Calculated properties

With WC, we obtain for the (110) surface of monoclinic NiCu [C2/m] (4.7 Å thick film) (remark: doubtful: it includes the strain energy of another functional's geometry) a γ_surf of 2.80 J m⁻².
Calculations on a neutral Mg-on-Cd antisite (site 3 of 4) in MgCd4Se5 [Cm] (30-atom cell, from the pure elements) with PET-OMat-S+D3(BJ) (machine-learned potential) yield a ΔE_f of -1.33 eV.
Calculations on alpha-LiAlO2 with TPSS (remark: doubtful: it includes the strain energy of another functional's geometry) yield a formation energy from the elements of -2.83 eV atom⁻¹. As measured, LiAlO2 (phase not stated) has a formation enthalpy of -3.0799 eV/atom (298 K).
Calculations on the (110) surface of zinc-blende GaP [F-43m] (5.8 Å film) with DFT-r2SCAN yield a γ_surf of 0.97 J m⁻². When the (110) surface of GaP (F-43m) is measured, the surface energy is 1.9 J/m² (zinc-blende, (110) face).
Calculations on rhombohedral Ti7CN6 [R-3m] with SevenNet-l3i5 (machine-learned potential) yield a bulk elastic modulus of 288 GPa.
With DFT-PBEsol, we obtain for HfMoSi [Pnma] a formation energy from the elements of -0.75 eV atom⁻¹.
With GFN1-xTB (tight binding), we obtain for cubic SiC7 [P-43m] a bulk elastic modulus of 393 GPa.
With DFT-PBE, we obtain for cubic ordered Zn0.75Cd0.25O [P-43m] (remark: doubtful: the gap is so narrow that the bands may be inverted) a direction-averaged hole mass m_h (harmonic mean) of 0.197 m_e.
With DFT-r2SCAN, we obtain for Ti3N2 [R-3c] an electronic density of states near the Fermi level (within about 0.4 eV) of 0.477 states/eV per atom.
Calculations on orthorhombic ordered AlSb0.5As0.5 [Pmn21] with DFT-PBEsol yield a formation energy from the elements of -0.25 eV atom⁻¹.
Calculations on the (001) surface of rock salt TlBr (6.8 Å thick film) with DFT-PBE yield a γ_surf of 0.05 J m⁻².
With DFT-PBE, we obtain for an isolated sheet of Al3BN4 an E_vac − E_CBM of 2.43 eV.
With DFT-r2SCAN, we obtain for a neutral vacancy on the beryllium sublattice (V_Be) in rhombohedral ordered BeIr2Ga0.5Al0.5 [R-3m] (32-atom supercell, referenced to the pure elements) a ΔE_f of 2.82 eV.
Calculations on cubic KRbHfCl6 [F-43m] with DFT-r2SCAN (remark: doubtful: the cell and its end members may not have kept one structure) yield a ΔH_mix relative to Rb2HfCl6 (Fm-3m) and K2HfCl6 (Fm-3m) of 0.753 meV per atom.
Calculations on a neutral vacancy on the platinum sublattice (V_Pt) in a sheet of PtS2 (36-atom simulation cell) with DFT-PBE yield an E_vac − E_CBM of 5.76 eV.
Calculations on the (101) surface of HfO2 [P42/nmc] (11.7 Å film) with rSCAN yield an ionization potential (IP) of 7.17 eV.